DFT results

When SnBaS3 in C2/m, #12 is calculated with DFT (r2SCAN) (remark: without LO-TO splitting), the top optical phonon is 347 cm⁻¹. When MoCs2OF5 in I4mm, #107 (-3.6% (001) biaxial strain) is calculated with hybrid DFT (HSE06) (remark: without LO-TO splitting), the top optical phonon is 985 cm⁻¹. When Ga3InBa in I-4m2, #119 (ε_biax = +3% in the (001) plane, all other strains zero) is calculated with DFT (PBEsol) (remark: without LO-TO splitting), the top optical phonon is 186 cm⁻¹. We ran CHGNet 0.3.0 (machine-learned potential) on Zn4CdSe4Te in R3m, #160 (at a pressure of 1.5 GPa) (remark: without LO-TO splitting) and found that its top optical phonon is 194 cm⁻¹. When AlZnTa2 in Amm2, #38 is calculated with PET-MAD-S 1.6 (machine-learned potential) (remark: without LO-TO splitting), the top optical phonon is 392 cm⁻¹. When SnCd2SiSb4 in I-4, #82 is calculated with SevenNet-l3i5 (machine-learned potential) (remark: without LO-TO splitting), the top optical phonon is 282 cm⁻¹. When PdRb2H6 in Fm-3m, #225 (uniaxial ε_[110] = +1.6%, ε⊥ = 0) is calculated with DFT (PBEsol) (remark: without LO-TO splitting), the top optical phonon is 1948 cm⁻¹. When AlGaSSe2 in R3m is calculated with r²SCAN+D3(BJ) (remark: without LO-TO splitting), the top optical phonon is 417 cm⁻¹. We ran DFT (PBEsol) on GaInTi2 in P4/mmm, #123 (remark: without LO-TO splitting) and found that its top optical phonon is 265 cm⁻¹. When BiZn2Ba4AsSb2 in Pm, #6 is calculated with PET-MAD-S 1.6 (machine-learned potential) (remark: without LO-TO splitting), the top optical phonon is 187 cm⁻¹. When Sn2HfSe6 in R-3, #148 (+2.4% strain applied along the [11-20] axis) is calculated with rVV10 (remark: without LO-TO splitting), the top optical phonon is 205 cm⁻¹. We ran MACE-MPA-0 (machine-learned potential) on Ga2Hf in Cmcm, #63 (remark: without LO-TO splitting) and found that its top optical phonon is 206 cm⁻¹. We ran SevenNet-0 (machine-learned potential) on Ag2HgGeS3Te in Cm (+1.5% biaxial strain in the (001) plane) (remark: without LO-TO splitting) and found that its top optical phonon is 313 cm⁻¹. When HgNaCs2F6 in Fm-3m, #225 (at a pressure of 4 GPa) is calculated with vdW-DF-C09 (remark: without LO-TO splitting), the top optical phonon is 486 cm⁻¹. We ran DFT (PBEsol) on SnSrSe2 in R-3m, #166 (remark: without LO-TO splitting) and found that its top optical phonon is 149 cm⁻¹. We ran PET-OMat-S (machine-learned potential) on Al2Ga4P5Sb in P3m1, #156 (at the lattice parameters of Ga4Al2As5Sb) (remark: without LO-TO splitting) and found that its top optical phonon is 367 cm⁻¹.